Calculated properties

[r²SCAN+rVV10] Ta₂Te (space group P4/nmm, tetragonal): average on-site harmonic force constant for tantalum = 195 N/m, average on-site harmonic force constant for tellurium = 116 N/m
[DFT-r2SCAN] K₃LiIrO₄ (space group C2/c, monoclinic) (remark: without LO-TO splitting): maximum zone-center phonon frequency (no LO-TO splitting) = 711 cm-1
[DFT-r2SCAN] MnV₃S₈ (space group P6₃mc, hexagonal) (remark: without LO-TO splitting): maximum zone-center phonon frequency (no LO-TO splitting) = 424 cm-1
[DFT-r2SCAN] Ag₂Zn₂F₇ (space group Fd3̄m, cubic) (remark: has imaginary modes; may be too low, without LO-TO splitting): maximum phonon frequency = 512 cm-1